Computed values

When trigonal MgHgZn$_2$Se$_4$ [#156] is calculated with ωB97X, the computed smallest valence-to-conduction band gap at the same k-point is 5.545 eV.